At the r2SCAN-D4//ωB97X-D3(BJ) level, the gas-phase dissociation GeCl3(Me-amd) → GeCl2(Me-amd) + Cl (Me-amd: N,N'-dimethylacetamidinato) (remark: not checked against measurements) shows a dissociation energy at 0 K of 3.66 eV.
According to PBE0-D3(BJ)//ωB97X-D3(BJ), the gas-phase dissociation Sn(iPr)(NMe2) → Sn(iPr) + NMe2 (remark: not checked against measurements) has a dissociation energy at 0 K of 2.61 eV.
At the CCSD(T)//ωB97X-D3(BJ) level, gas-phase COBr fragmenting into CBr and atomic oxygen (remark: not checked against measurements) shows a dissociation energy at 0 K of 7.51 eV.
According to ωB97M-V//ωB97X-D3(BJ), the gas-phase dissociation Si(iPr)Cl2 → Si(iPr)Cl + Cl (remark: not checked against measurements) has a dissociation energy at 0 K of 3.32 eV.
According to r2SCAN-D4//ωB97X-D3(BJ), gas-phase MoBr2(CO) fragmenting into MoBr(CO) and atomic bromine (remark: not checked against measurements) has a dissociation energy at 0 K of 3.05 eV.
According to B2GP-PLYP-D3(BJ)//ωB97X-D3(BJ), the gas-phase dissociation InMe(SMe) → In(SMe) + CH3 (remark: not checked against measurements) has a dissociation energy at 0 K of 0.77 eV.
According to B2GP-PLYP-D3(BJ)//ωB97X-D3(BJ), gas-phase RuCl(NH2) fragmenting into Ru(NH2) and atomic chlorine (remark: not checked against measurements) has a dissociation energy at 0 K of 4.08 eV.
At the CCSD(T)//ωB97X-D3(BJ) level, gas-phase ZrI4 fragmenting into ZrI3 and atomic iodine (remark: not checked against measurements) shows a dissociation energy at 0 K of 3.36 eV.
According to r2SCAN-D4//ωB97X-D3(BJ), the gas-phase dissociation SnMe2I → SnMe2 + I (remark: not checked against measurements) has a dissociation energy at 0 K of 2.02 eV.
At the ωB97M-V//ωB97X-D3(BJ) level, the gas-phase dissociation As(tBu)Cl2 → AsCl2 + tBu (remark: not checked against measurements) shows a dissociation energy at 0 K of 2.47 eV.
At the B2GP-PLYP-D3(BJ)//ωB97X-D3(BJ) level, the gas-phase dissociation HfCp2Br → HfCpBr + Cp (remark: not checked against measurements; a ground state's spin is unsure) shows a dissociation energy at 0 K of 4.80 eV.
At the PBE0-D3(BJ)//ωB97X-D3(BJ) level, the gas-phase dissociation Ta(OEt)3 → Ta(OEt)2 + OEt (remark: not checked against measurements; a ground state's spin is unsure; a structure keeps a stray imaginary mode) shows a dissociation energy at 0 K of 4.72 eV.
At the PBE0-D3(BJ)//ωB97X-D3(BJ) level, the gas-phase dissociation BMe2(OEt) → BMe2 + OEt (remark: not checked against measurements; a structure keeps a stray imaginary mode) shows a dissociation energy at 0 K of 5.56 eV.
According to ωB97M-V//ωB97X-D3(BJ), the gas-phase dissociation IrMe(CO)3 → IrMe(CO)2 + CO (remark: not checked against measurements) has a dissociation energy at 0 K of 1.82 eV.
According to ωB97M-V//ωB97X-D3(BJ), the gas-phase dissociation HiPr-fmd → iPr-fmd + H (parent molecule: N,N'-diisopropylformamidine) (remark: not checked against measurements) has a dissociation energy at 0 K of 4.08 eV.
At the CCSD(T)//ωB97X-D3(BJ) level, the gas-phase dissociation Al(SH)2 → Al(SH) + SH (remark: not checked against measurements) shows a dissociation energy at 0 K of 2.24 eV.
According to PBE0-D3(BJ)//ωB97X-D3(BJ), the gas-phase dissociation GaMe2(O2CH) → GaMe2 + O2CH (remark: not checked against measurements) has a dissociation energy at 0 K of 4.87 eV.
At the r2SCAN-D4//ωB97X-D3(BJ) level, gas-phase PFBr2 fragmenting into PFBr and atomic bromine (remark: not checked against measurements) shows a dissociation energy at 0 K of 2.80 eV.
At the ωB97M-V//ωB97X-D3(BJ) level, the gas-phase dissociation SnCl4(py) → SnCl4 + pyridine (py: pyridine) (remark: not checked against measurements) shows a dissociation energy at 0 K of 0.66 eV.
At the B2GP-PLYP-D3(BJ)//ωB97X-D3(BJ) level, the gas-phase dissociation GaCl2(OiPr) → GaCl(OiPr) + Cl (remark: not checked against measurements) shows a dissociation energy at 0 K of 4.20 eV.
According to B2GP-PLYP-D3(BJ)//ωB97X-D3(BJ), gas-phase WSCl fragmenting into WS and atomic chlorine (remark: not checked against measurements; a ground state's spin is unsure; spin-contaminated) has a dissociation energy at 0 K of 4.69 eV.
At the ωB97M-V//ωB97X-D3(BJ) level, gas-phase PtOF2 fragmenting into PtOF and atomic fluorine (remark: not checked against measurements; a ground state's spin is unsure) shows a dissociation energy at 0 K of 2.53 eV.
According to r2SCAN-D4//ωB97X-D3(BJ), gas-phase CF2ClCF2Cl fragmenting into CF2ClCFCl and atomic fluorine (parent molecule: 1,2-dichlorotetrafluoroethane) (remark: not checked against measurements) has a dissociation energy at 0 K of 4.76 eV.
At the PBE0-D3(BJ)//ωB97X-D3(BJ) level, the gas-phase dissociation VO(OH)3 → VO(OH)2 + OH (remark: not checked against measurements) shows a dissociation energy at 0 K of 3.91 eV.